Simulation summary

ordered Si0.5Ge0.5 (P6_3/mmc) by r2SCAN → bulk modulus 82 GPa
ordered Ta0.5Nb0.5N (P-6m2) by PET-OMAD-S (machine-learned potential) → bulk modulus 306 GPa
rocksalt PbSe by LDA → bulk modulus 60 GPa [experiment: bulk modulus 48.5 GPa]
L12 LiAu3, using the NiAu3 cell parameters by PBEsol → bulk modulus 151 GPa
InAlSb2 (P-4m2) by PET-OMat-S (machine-learned potential) → bulk modulus 43 GPa
Co3Ag3Sb2 (P4mm) by PET-OMat-S (machine-learned potential) → bulk modulus 74 GPa
ordered Nb0.75Ta0.25N (Pm-3m) by MACE-MPA-0 (machine-learned potential) → bulk modulus 335 GPa
ordered Mg0.5Zn0.5In2O4 (F-43m) by SevenNet-0 (machine-learned potential) → bulk modulus 131 GPa
La2PtPdBi2 (R3m) by PBE → bulk modulus 73 GPa
wurtzite AlAs (P6_3mc) by PET-MAD-S 1.6 (machine-learned potential) → bulk modulus 69 GPa [experiment: AlAs (zincblende, F-43m): bulk modulus 74 GPa]
Al6N3P2As (P3m1) by MACE-MPA-0 (machine-learned potential) → bulk modulus 113 GPa
Sr2ScBiO6 (P4/mmm) by SevenNet-l3i5+D3(BJ) (machine-learned potential) → bulk modulus 125 GPa